First-principles data

r²SCAN predicts that Be on top of InAlP2(001) has an interface energy of 1.43 J/m². r²SCAN gives Nb3Ir on top of AlP(001) an interface energy of 1.05 J/m². r²SCAN gives Co2Si on top of GaAs(100) an interface energy of 1.66 J/m². r²SCAN gives YNi on top of GaP(110) an interface energy of -1.69 J/m². r²SCAN predicts that Li on AlGaN2(000-1) has an interface energy of -0.20 J/m². r²SCAN predicts that Hf4CuSi4 on top of Ga2AsP(110) has an interface energy of 0.79 J/m². r²SCAN predicts that TiP on top of Si(110) has an interface energy of 1.37 J/m². r²SCAN gives HfRh3 on top of GaSb(110) an interface energy of 0.38 J/m². r²SCAN gives ZrCr2 on top of H-terminated diamond(100) an interface energy of 2.70 J/m². r²SCAN gives MoNi4 on top of diamond(100) an interface energy of 2.98 J/m². r²SCAN gives TaSi2 on top of Si(111), with segregated C an interface energy of 1.95 J/m². r²SCAN gives Ba on top of InAlAs2(110) an interface energy of -1.93 J/m². r²SCAN predicts that Li on top of β-Ga2O3(-201) has an interface energy of -6.61 J/m². r²SCAN gives TiN on top of F-terminated diamond(110) an interface energy of -3.24 J/m². r²SCAN gives YTe on top of β-Ga2O3(001) an interface energy of -3.94 J/m². r²SCAN gives TiNi3 on top of InAs(100) an interface energy of 1.16 J/m².